Simulation summary

## orthorhombic ThS2(001)/tetragonal GdVO4(100) heterostructure
r2SCAN+rVV10 with HSE06 band edges results
remark: 4f levels left out
band offset VBM(ThS2) − VBM(GdVO4): 3.33 eV
band offset CBM(ThS2) − CBM(GdVO4): 0.521 eV

## tetragonal NbIr(110)/cubic TaN(100) junction
r2SCAN+rVV10 results
interfacial work of separation: 3.77 J/m²
shortest interfacial contact distance: 2.12 Å
Φ(NbIr) − Φ(TaN): 1.50 eV